| compound | case | theory | remark | bond dissociation energy (BDE) at 0 K [eV] |
|---|---|---|---|---|
| gas-phase ZrCl3(OCH2CF3) fragmentation yielding ZrCl3 and OCH2CF3 | - | r²SCAN-D4//ωB97X-D3(BJ) | not checked against measurements | 4.83 |
| the gas-phase dissociation ScCl2Br → ScCl2 + Br | - | CCSD(T)//ωB97X-D3(BJ) | not checked against measurements | 4.77 |
| gas-phase dissociation ZrF4(thf) → ZrF3(thf) + F | thf: tetrahydrofuran | B2GP-PLYP-D3(BJ)//ωB97X-D3(BJ) | not checked against measurements | 6.78 |
| dissociation of the gas-phase dimer (ZnBr2)2 into two ZnBr2 monomers | - | PBE0-D3(BJ)//ωB97X-D3(BJ) | not checked against measurements | 0.92 |
| gas-phase B(NH2)2 fragmentation yielding B(NH2) and NH2 | - | PBE0-D3(BJ)//ωB97X-D3(BJ) | not checked against measurements | 4.16 |
| the gas-phase dissociation Si(O)Me2 → Si(O)Me + CH3 | - | PBE0-D3(BJ)//ωB97X-D3(BJ) | not checked against measurements | 3.53 |
| gas-phase dissociation MgH(iPr) → Mg(iPr) + H | - | PBE0-D3(BJ)//ωB97X-D3(BJ) | not checked against measurements | 2.67 |
| gas-phase dissociation SiMe(OEt) → SiMe + OEt | - | ωB97M-V//ωB97X-D3(BJ) | not checked against measurements; a structure keeps a stray imaginary mode | 4.71 |
| the gas-phase dissociation RuH4 → RuH3 + H | - | r²SCAN-D4//ωB97X-D3(BJ) | not checked against measurements | 2.87 |
| gas-phase dissociation AlCpCl → AlCp + Cl | - | ωB97M-V//ωB97X-D3(BJ) | not checked against measurements | 2.65 |
| the gas-phase dissociation RhOF2 → RhOF + F | - | ωB97M-V//ωB97X-D3(BJ) | not checked against measurements | 3.16 |
| the gas-phase dissociation SiCpF → SiCp + F | - | r²SCAN-D4//ωB97X-D3(BJ) | not checked against measurements | 6.19 |
| gas-phase dissociation (SiMe2OMe)2O → CH3Si(O)(CH3)OCH3 + SiMe2(OMe) | parent molecule: 1,3-dimethoxytetramethyldisiloxane | B2GP-PLYP-D3(BJ)//ωB97X-D3(BJ) | not checked against measurements | 6.10 |
| gas-phase dissociation InCl(NMe2)2 → In(NMe2)2 + Cl | - | PBE0-D3(BJ)//ωB97X-D3(BJ) | not checked against measurements | 3.93 |
| dissociation of SiHFCl into SiHCl and F in the gas phase | - | r²SCAN-D4//ωB97X-D3(BJ) | not checked against measurements | 5.39 |
| gas-phase dissociation GeMe3I → GeMe3 + I | - | ωB97M-V//ωB97X-D3(BJ) | not checked against measurements | 3.12 |
| the gas-phase dissociation HfPh(OMe)3 → Hf(OMe)3 + Ph | - | r²SCAN-D4//ωB97X-D3(BJ) | not checked against measurements | 3.57 |
| gas-phase OAc fragmentation yielding CO2 and CH3 | parent molecule: the neutral radical of the acetato ligand | r²SCAN-D4//ωB97X-D3(BJ) | not checked against measurements | -0.47 |
| gas-phase dissociation WOCl4(NCMe) → WOCl3(NCMe) + Cl | NCMe: acetonitrile | ωB97M-V//ωB97X-D3(BJ) | not checked against measurements | 2.38 |
| gas-phase SO homolysis to S and O | - | PBE0-D3(BJ)//ωB97X-D3(BJ) | not checked against measurements | 5.41 |
| gas-phase dissociation HfCpH3 → HfCpH2 + H | - | ωB97M-V//ωB97X-D3(BJ) | not checked against measurements | 3.38 |
| dissociation of CH2FCHF into CH2FCH and F in the gas phase | parent molecule: 1,2-difluoroethyl radical | PBE0-D3(BJ)//ωB97X-D3(BJ) | not checked against measurements; a ground state's spin is unsure | 5.17 |
| dissociation of C3H6 into CH3CHCH and H in the gas phase | parent molecule: propene | B2GP-PLYP-D3(BJ)//ωB97X-D3(BJ) | not checked against measurements | 4.68 |
| gas-phase dissociation CH2=NH → CH2 + NH | parent molecule: methanimine | CCSD(T)//ωB97X-D3(BJ) | not checked against measurements | 6.68 |
| dissociation of LaHCl2 into LaCl2 and H in the gas phase | - | B2GP-PLYP-D3(BJ)//ωB97X-D3(BJ) | not checked against measurements | 2.73 |
| gas-phase dissociation MoCpCl(CO) → MoCl(CO) + Cp | - | ωB97M-V//ωB97X-D3(BJ) | not checked against measurements | 3.76 |
| the gas-phase dissociation GaCpMe → GaCp + CH3 | - | PBE0-D3(BJ)//ωB97X-D3(BJ) | not checked against measurements | 0.32 |
| the gas-phase dissociation AlCl2(SMe) → AlCl(SMe) + Cl | - | CCSD(T)//ωB97X-D3(BJ) | not checked against measurements | 5.01 |
| dissociation of IrO2H2 into Ir(O)H2 and O in the gas phase | - | CCSD(T)//ωB97X-D3(BJ) | not checked against measurements; some of this molecule's thresholds have a large triples correction | 4.89 |
| the gas-phase dissociation AlH2F → AlHF + H | - | CCSD(T)//ωB97X-D3(BJ) | not checked against measurements | 3.60 |
| dissociation of SiF(NH2)3 into Si(NH2)3 and F in the gas phase | - | PBE0-D3(BJ)//ωB97X-D3(BJ) | not checked against measurements | 6.77 |
| the gas-phase dissociation EtCOOH → CH3CH2CO2 + H | parent molecule: propionic acid | ωB97M-V//ωB97X-D3(BJ) | not checked against measurements | 4.69 |